Be2SeS [P-4m2] | r²SCAN+rVV10 | bulk modulus B$_{0}$: 90 GPa
tetragonal perovskite BaTiO$_{3}$(210) surface | the study of adsorption in HSE06 (starting from r²SCAN's structures) | O adsorption energy (HSE06): 2.88 eV
monoclinic SiSeS [P2$_{1}$/c], Ni$_\text{Si}$ center | r²SCAN+rVV10, against HSE06's band edges | donor ionization energy ΔE$_{D}$ from the conduction band edge: 2.94 eV | E$_{A}$ − E$_{V}$: 1.32 eV | deepest defect level measured from the nearest band edge: 1.32 eV
monoclinic Ag$_{16}$HgCd$_{7}$Si$_{8}$S$_{32}$(100) surface [Cm] | r2SCAN | surface energy: 0.23 J/m^2
LaAuIn [P-62m], (11-21) surface | r2SCAN | r2SCAN-calculated energy of nondissociative adsorption of CH$_{4}$: -0.21 eV
orthorhombic BaPd$_{2}$Al$_{3}$ [Cmcm] | r²SCAN+rVV10 | density: 5.96 g/cm³ | ΔE vs. competing phases: -6 meV atom⁻¹ | atomization energy per atom: 4.46 eV per atom | total density of states (TDOS) at E$_{F}$: 0.39 per eV per atom
trigonal Mg$_{2}$ZnO$_{3}$ [P$\bar{3}$m1], F$_\text{i}$ center | the study of a defect (r²SCAN, against HSE06's band edges) | defect formation energy for a midgap Fermi level, minimized over the allowed atomic chemical potentials: 4.32 eV | midgap interstitial formation energy E$_{form}$ relative to the elemental phase: 0.99 eV
monoclinic BaCoO$_{3}$ [C2/m] | r2SCAN | density: 6.43 g/cm³ | ΔE vs. competing phases: 57 meV atom⁻¹ | atomization energy per atom: 5.05 eV per atom [lab value: BaCoO3 (BaNiO3 type, P63/mmc): density 6.1 g/cm³]
CuZn3InS5 [C2221] | r2SCAN | density: 4.40 g/cm³ | atomization energy per atom: 3.38 eV per atom
hexagonal LiBaP(10$\bar{1}$0) surface [P6$_{3}$/mmc] | the study of adsorption in HSE06 (starting from r²SCAN's structures) | C adsorption energy (HSE06): 4.07 eV
tetragonal CaPt$_{5}$As [P4/mmm] | r2SCAN | magnetic moment per atom: 0.00 μB per atom
alpha-Sc | r2SCAN | ΔE$_{f}$: 0.00 eV per atom